Calculations on PdPtB2 [#119] (under 4.5 GPa pressure) with r2SCAN yield a lowest optical phonon frequency at Γ (imaginary shown as negative) of 108.5 1/cm.
Calculations on ordered Cd0.4Zn0.6Se0.6Te0.4 [#160] with MACE-MPA-0+D3(BJ) (machine-learned potential) yield a lowest optical phonon frequency at Γ (imaginary shown as negative) of 18.56 1/cm.
Calculations on KCs2P [#225] with optPBE-vdW yield a lowest optical phonon frequency at Γ (imaginary shown as negative) of 58.73 1/cm.
Calculations on NaRa2O6Cl [#225] with PET-MAD-S 1.6 (machine-learned potential) yield a lowest optical phonon frequency at Γ (imaginary shown as negative) of 100.5 1/cm.
With PBEsol+D3(BJ), we obtain for CNH6F [#160] (+1.5% (0001) biaxial strain) a lowest optical phonon frequency at Γ (imaginary shown as negative) of 144.0 1/cm.
With PBEsol, we obtain for Ti6ZnSn2 [P-62m] a lowest optical phonon frequency at Γ (imaginary shown as negative) of 103.5 1/cm, a phonon-induced electrical resistivity parallel to the basal plane at 300 K of 203.1 micro-ohm cm, a 300 K lattice-scattering resistivity along c of 31.32 micro-ohm cm, a λ of 0.387 and a mean free path of electrons at 300 K of 2.389 nm.
With HSE06, we obtain for Zr3AuAl3Si2 [P-62m] a lowest optical phonon frequency at Γ (imaginary shown as negative) of 62.54 1/cm.
Calculations on alpha-lithium oxide with BEEF-vdW yield a lowest optical phonon frequency at Γ (imaginary shown as negative) of 448.0 1/cm.